orthorhombic PtCu4Zn2 [Immm], wavelength: 800, thickness: 10 by GGA-PBEsol -> minimum plasma frequency over polarization directions 7.05 eV, middle principal plasma frequency normalised by the highest 0.92, 800 nm reflectivity 84 %, negative of the ratio of the real to the imaginary part of the permittivity at 800 nm 2.13, perceptual lightness L* 84, redness (a*) 0.00
tetragonal Cs2SCl5 [P4/mmm] by r²SCAN+rVV10 -> heat of formation -1.3 eV/atom
orthorhombic CsLuMgS3 [Cmcm] by a learned potential, on a structure that the potential relaxed and DFT didn't -> V_MLIP (MLIP-relaxed geometry, not DFT-relaxed) 26.85 Å3/atom, formation energy from a machine-learning potential on its own relaxed structure without DFT relaxation -1.968 eV/atom, MLP-predicted formation energy with respect to competing phases for a structure relaxed by the MLP only, without DFT 36 meV per atom
monoclinic CsNaLi3Cl5 [Pm] by HSE -> computed Eg 6.5 eV
cubic potassium hexachloropalladate [Fm-3m] by a calculation of effective masses (r²SCAN on HSE06's structure, without spin-orbit coupling) -> hole effective mass in the lightest direction 2.12 m0, maximum eigenvalue of the hole effective-mass tensor 2.12 m0, VB1–VB2 splitting at the VBM 0.00 eV, smallest splitting between the lowest and next conduction bands near the conduction band minimum 0.68 eV, minimum splitting between the top two valence bands near the VBM 0.00 eV, r2SCAN-calculated heaviest directional mass among electrons and holes 2.12 m0
LiAgPdCl6 [P312] by HSE -> computed Eg 0.9 eV
cubic Cs2Pb2O3 [I213] by r²SCAN -> V/N 27 Å3/atom
rhombohedral In2Ta4O11 [R-3c] by HSE -> V/N 13 Å3/atom
Ca2As [R-3m] by r²SCAN -> V/N 37 Å3/atom
tetragonal La2MgO4 [I4/mmm] by r²SCAN, of the electrons alone, at long wavelengths -> index of refraction 2.125, double refraction 0.114
monoclinic NaBiO2 [C2/c] by HSE -> computed Eg 1.9 eV
monoclinic RbNbOCl4 [C2] by r²SCAN+rVV10 -> lowest Γ-point optical vibrational wavenumber 49 cm-1, highest optical phonon frequency for q → 0 including the nonanalytic term 853 cm-1, mean polar phonon frequency 144 cm-1